Calculated properties

crystal	space group	functional	remark	result
HfTi7N4	Imm2	HSE06	doubtful: it includes the strain energy of another functional's geometry	ΔHf -1.38 eV atom⁻¹
RhAgAuZn3	I4/mmm	rev-vdW-DF2	-	calculated energy band gap 0.00 eV